Computed values

| formula | space group | system | method | remark | result |
|---|---|---|---|---|---|
| ScBiSb<sub>2</sub>Te<sub>6</sub> | #160 | Pb incorporated on the Bi sublattice, on 1 of 4 sublattice sites | HSE06+D3(BJ) | - | theoretical largest gap near E<sub>F</sub> 0.351 eV; theoretical HOMO-LUMO gap 0.000 eV |
| Zn<sub>2</sub>Hg<sub>2</sub>STe<sub>3</sub> | #8 | - | HSE06 | - | theoretical E<sub>gap</sub> 0.2 eV |
| LiAgCl2 | I-42d | neutral Li-on-Ag antisite, 32-atom cell, from the pure elements | r2SCAN | - | E<sub>f</sub> -2.9 eV |
| BSe | - | C substituting for B in a sheet, 1 in 32 | HSE06 | doubtful | conduction band minimum below the vacuum level 3.0 eV |
| Y<sub>5</sub>PtZn<sub>4</sub> | #123 | (101) facet, d<sub>slab</sub> = 6.9 Å | r2SCAN | - | work function φ 3.4 eV |
| Ti2TaB6 | P-31m | - | r2SCAN+SOC | - | N(E) within ~0.4 eV of E<sub>F</sub> 0.213 states/eV per atom |
| Ca2Y4Ag3 | Amm2 | - | r2SCAN | - | formation enthalpy -0.1 eV/atom |
| Y<sub>2</sub>ZrIr<sub>3</sub> | #194 | (10-10) facet, d<sub>slab</sub> = 9.8 Å | r2SCAN+SOC | doubtful: it includes the strain energy of another functional's geometry | surface energy per unit area 1.9 J m⁻² |